First-principles data

At the DFT-LDA level, Nb substituting for Ta in TaCoSi [F-43m] (1 in 8) (remark: doubtful: it includes the strain energy of another functional's geometry) shows a substitution energy of 0.03 eV.
According to r2SCAN+SOC, Zr substituting for Ta in ZnTa2O6 [P42/mnm] (1 in 8) (remark: doubtful: it includes the strain energy of another functional's geometry) has a substitution energy of 1.22 eV.
According to MACE-MPA-0 (machine-learned potential), Y_{Ca} (10-fold site) in Pt2Ca5 [No. 2] (1 in 20) has a substitution energy of 0.02 eV.
At the GGA-PBEsol level, Ga_{Zn} (site 1 of 2) in ZnAs2 [No. 14] (1 in 16) (remark: doubtful) shows a substitution energy of 0.20 eV.
According to MACE-MPA-0 (machine-learned potential), O_{S} (site 2 of 4) in ZnAg2SiS4 [No. 7] (1 in 16) has a substitution energy of -1.80 eV.
According to r2SCAN+SOC, Lu_{Y} in Ga2ZnY [No. 123] (1 in 8) (remark: doubtful: it includes the strain energy of another functional's geometry) has a substitution energy of 0.09 eV.
According to r2SCAN+rVV10, F_{O} (site 2 of 2) in FeNaO2 [No. 7] (1 in 16) (remark: doubtful: it includes the strain energy of another functional's geometry) has a substitution energy of -0.16 eV.
According to DFT-LDA, Au_{Pt} (next to 3 Al and 5 Ru) in Al4NiPt4Ru3 [No. 8] (1 in 12) (remark: doubtful: it includes the strain energy of another functional's geometry) has a substitution energy of 0.91 eV.